DFT results

Task: estimate the DFT-PBE result for ordered W0.75Mo0.25Si2 (C2/m, no. 12) (at 10 GPa).
Answer: DOS within ~0.4 eV of EF 0.119 states/eV per atom

Q: What does DFT (LDA) give for ordered RuSn0.5Si0.5 (P-6m2, no. 187)?
A: The DOS within ~0.4 eV of EF is 1.120 states/eV per atom.